Formula  Space group  System  Theory  Remark  Result  observed
rhombohedral Ca₂RuAgO₆  R3  neutral vacant Ca site (site 2 of 2), relative to the pure elements, supercell of 40 atoms  vdW-DF-cx  doubtful: it includes the strain energy of another functional's geometry  formation energy 8.00 eV  -
FeRhS4  P21/c  (010) surface, 11.0 Å film  PBEsol  -  work function 4.93 eV  -
NbSeTe  R3m  sheet, 1 layer  r2SCAN+SOC  doubtful: it includes the strain energy of another functional's geometry  formation energy -0.72 eV per atom  -
tetragonal Pd₂NiZn  P4/mmm  Al incorporated on the Zn sublattice, 1/8 substitution  r2SCAN  -  density of states within about 0.4 eV of the Fermi level 0.827 states/eV per atom  -
rhombohedral YSiO  R-3m  (11-20) surface plane, 3.8 Å thin film  HISS  -  theoretical smallest direct gap 0.930 eV  -
FeSi2  P4/mmm  Zr substituting for Fe, 1 in 8  AM05  -  density of states within about 0.4 eV of the Fermi level 0.572 states/eV per atom  -
orthorhombic In₃GaAs₃Sb  Amm2  neutral vacant In site (next to 4 As), relative to the pure elements, supercell of 32 atoms  r2SCAN  -  formation energy 3.70 eV  -
triclinic B₄Te₃SeS₄  P1  -  r2SCAN  doubtful: it includes the strain energy of another functional's geometry  formation energy -0.17 eV per atom  -
orthorhombic LaScO3  Pnma  P substituting for O (4-fold site), 1 in 24  HSE06  -  substitution energy 7.75 eV  -
TaVAl6  P4/mmm  Ge substituting for Al (next to 8 Al and 4 V), 4.17% Ge  PBEsol  -  density of states within about 0.4 eV of the Fermi level 0.310 states/eV per atom  -
cotunnite-type CaF₂  -  Er incorporated on the Ca sublattice, 1/8 substitution  RS-DDH  doubtful  theoretical widest gap near the Fermi level 4.388 eV  undoped CaF2 (Fm-3m): band gap = 12.0 eV (approximate value)
cubic Cs₂TlMnCl₆  Fm-3m  -  SevenNet-l3i5 (machine-learned potential)  -  volume 32.3 Å³ per atom  -
tetragonal YAu₂Ga₂  I4/mmm  Al incorporated on the Ga sublattice, 1/10 substitution  HSE06  doubtful: it includes the strain energy of another functional's geometry  substitution energy -0.28 eV  -
tetragonal Y₃Te₂Se  I4/mmm  (100) surface plane, 8.4 Å thin film  GAM  -  density of states within about 0.2 eV of the Fermi level 0.751 states/eV per atom  -
TiMo3  P21/m  (010) surface, 6.6 Å film  EAM (force field)  -  surface energy 1.95 J/m²  -
TiMnCo2  P4/mmm  -  LDA (VWN)  -  density of states within about 0.4 eV of the Fermi level 0.715 states/eV per atom; spin polarisation near the Fermi level -0.23 %; largest spin moment on one atom 2.990 μB  -
Co2PtPd  P4/mmm  -  r2SCAN  -  density of states within about 0.2 eV of the Fermi level 0.785 states/eV per atom; spin polarisation near the Fermi level -63.63 %; largest spin moment on one atom 2.162 μB  -
Nb5Al  Cmmm  (010) surface, 20.4 Å film  HSE06  -  density of states within about 0.2 eV of the Fermi level 0.767 states/eV per atom  -
rhombohedral Sc₂SiTe  R-3m  -  vdW-DF3-opt1  -  density of states within about 0.4 eV of the Fermi level 0.259 states/eV per atom  -
tetragonal CsRbH₂Br₄  I422  -  vdW-DF-cx  -  shear modulus (Hill average) 4.79 GPa; Young's modulus (Hill average) 12.75 GPa; elastic constant C11 20.10 GPa; elastic constant C12 11.92 GPa; elastic constant C13 8.33 GPa; elastic constant C33 16.80 GPa  -
WC-type NbN  -  As incorporated on the Nb sublattice, 1/18 substitution  BEEF-vdW  -  density of states within about 0.4 eV of the Fermi level 0.146 states/eV per atom  -
rhombohedral TiVO₃  R-3  F incorporated on the O sublattice, 1/24 substitution  r2SCAN+rVV10  -  net spin moment of the cell 1 μB; largest spin moment on one atom 2.016 μB  -
orthorhombic V₆WMo  Amm2  Fe incorporated on the Mo sublattice, 1/4 substitution  PBEsol  -  substitution energy -0.27 eV  -
tetragonal La₂IrPd  P4/mmm  (110) surface plane, 10.1 Å thin film  r2SCAN+SOC  -  work function 2.65 eV  -